Simulation summary

Formula & Space group & System & Theory & Remark & Result \\
\hline
single interstitial Au atom in a-Ti38B25N37 & - & relaxed from the largest voids, mean over sites & RPBE on r²SCAN geometries & not checked against measurements; a learned potential made the glass & solution energy relative to bulk Au 2.02 eV \\
RuO2 & P42/mnm & S trapped at a vacancy of O, S next to 3 Ru and 1 O, including the vacancy's formation, S taken from H2S with release of H2, removed O referred to the pure element & RPBE on rescaled r²SCAN geometries & not checked against measurements; run without spin, though r2SCAN would give the crystal moments & E_sol (no ZPE) 2.83 eV; energy of dissolution (r2SCAN ZPVE included) 2.78 eV \\
gaseous PtCp(OH)3 & - & - & r²SCAN-D4//ωB97X-D3(BJ) & - & E(triplet) − E(singlet) 2.7 kJ/mol \\
2-atom Nb cluster on bare distorted cubic TaN(100) & - & lowest form found, unreacted with the surface & r²SCAN+rVV10 & this method missed its lab check; the program warned about an electronic state; the slab's magnetism may be an artefact; a soft, vacancy-free slab, unlike the real crystal & formation energy per atom relative to the bulk metal 1.76 eV; cluster binding energy per atom with respect to atoms in vacuum (> 0 if bound) 5.00 eV \\